Q: What does r2SCAN give for RbCrSe2 (R-3m)?
A: The formation energy per atom is -1.09 eV per atom.

Task: estimate the r2SCAN result for hexagonal TiAuGa (#194).
Answer: formation energy per atom -0.47 eV per atom

Q: What does r2SCAN+rVV10 give for triclinic Re2TcO8Cl2 (#2)?
A: The formation energy per atom is -1.53 eV per atom.

Q: What does r2SCAN give for tetragonal CsMgTaO4 (#82)?
A: The formation energy per atom is -2.83 eV per atom.

Task: estimate the r2SCAN result for monoclinic Mn2Au (#15).
Answer: formation energy per atom -0.25 eV per atom

In experiments on PtO2 (phase not stated), the formation enthalpy is -134 kJ/mol (298 K).
Task: estimate the r2SCAN+rVV10 result for trigonal PtO2 (platinum(IV) oxide) (#162) (nonmagnetic calculation).
Answer: formation energy per atom -0.57 eV per atom

Task: estimate the r2SCAN+rVV10 result for InAlCl4 (Pnna).
Answer: formation energy per atom -1.61 eV per atom

Task: estimate the r2SCAN result for orthorhombic ThFeNi2Pt2 (#65).
Answer: formation energy per atom -0.68 eV per atom

Experimentally, MnCl2 (scacchite, R-3m) has a formation enthalpy of -481.3 kJ/mol (298.15 K).
Task: estimate the PBE result for trigonal MnCl2 (manganese dichloride) (#164).
Answer: formation energy per atom -1.08 eV per atom

Q: What does r2SCAN+U give for CoAsO4 (P2/c) (no spin)?
A: The formation energy per atom is -1.27 eV per atom.

Task: estimate the r2SCAN result for Rh4B (Cmcm).
Answer: formation energy per atom -0.12 eV per atom

Task: estimate the r2SCAN result for tetragonal Co2Pt8Be (#123).
Answer: formation energy per atom -0.18 eV per atom